DFT results

| Compound | Space group | Case | Functional | Remark | Result |
|---|---|---|---|---|---|
| PtAu4Ag4(001) | #139 | 4.1 Å thick | HSE06 | doubtful: the k-mesh, or the interpolation on it, may be too coarse | near-Fermi-level density of states (DOS, window half-width ≈ 0.2 eV) 0.181 states/eV per atom |
| TiAgIn | C2/m | (100) surface, 7.1 Å film | HSE12 | - | near-Fermi-level density of states (DOS, window half-width ≈ 0.2 eV) 0.268 states/eV per atom; maximum site-projected spin moment 0.934 μ_B |
| ScRhCuSi2(100) | #119 | 3.8 Å thick | PBEsol | - | near-Fermi-level density of states (DOS, window half-width ≈ 0.2 eV) 0.651 states/eV per atom |
| Ir5Rh4(001) | #71 | 5.7 Å thick | r²SCAN+D3(BJ)-ATM+SOC | - | near-Fermi-level density of states (DOS, window half-width ≈ 0.2 eV) 1.340 states/eV per atom |
| Ti3In3Al2(10-10) | #189 | 12.8 Å thick | HSE12s | - | near-Fermi-level density of states (DOS, window half-width ≈ 0.2 eV) 0.438 states/eV per atom |
| CaMgYZn | P4mm | (110) surface, 5.0 Å film | LDA | - | near-Fermi-level density of states (DOS, window half-width ≈ 0.2 eV) 0.836 states/eV per atom |
| LaPtBN(100) | #129 | 5.7 Å thick | r²SCAN+SOC | doubtful | near-Fermi-level density of states (DOS, window half-width ≈ 0.2 eV) 0.392 states/eV per atom |
| V3Ru(110) | #225 | 8.4 Å thick | mBEEF | - | near-Fermi-level density of states (DOS, window half-width ≈ 0.2 eV) 1.006 states/eV per atom |
| Zr2TiNi | P4mm | (110) surface, 6.5 Å film | vdW-DF3-opt2 | - | near-Fermi-level density of states (DOS, window half-width ≈ 0.2 eV) 1.500 states/eV per atom |
| GaAl3N3Sb | #156 | sheet, 1-layer slab | HISS+SOC | doubtful | near-Fermi-level density of states (DOS, window half-width ≈ 0.2 eV) 0.092 states/eV per atom |
| YZrBi(100) | #139 | 6.4 Å thick | r2SCAN | doubtful | near-Fermi-level density of states (DOS, window half-width ≈ 0.2 eV) 1.367 states/eV per atom |
| AgZn4 | C2/m | (001) surface, 11.6 Å film | r²SCAN+D4 | - | near-Fermi-level density of states (DOS, window half-width ≈ 0.2 eV) 0.251 states/eV per atom |
| ZrTiN(100) | #59 | 9.5 Å thick | r2SCAN | - | near-Fermi-level density of states (DOS, window half-width ≈ 0.2 eV) 0.758 states/eV per atom |
| Rh2ZnIn2(100) | #127 | 6.5 Å thick | r²SCAN+SOC | - | near-Fermi-level density of states (DOS, window half-width ≈ 0.2 eV) 0.762 states/eV per atom |
| V5Sb4(110) | #87 | 6.9 Å thick | LDA | - | near-Fermi-level density of states (DOS, window half-width ≈ 0.2 eV) 0.684 states/eV per atom |
| Fe2GeO5(001) | #63 | 14.2 Å thick | PBEsol | - | near-Fermi-level density of states (DOS, window half-width ≈ 0.2 eV) 0.357 states/eV per atom; spin polarization P close to the Fermi level 5.90 %; maximum site-projected spin moment 3.648 μ_B |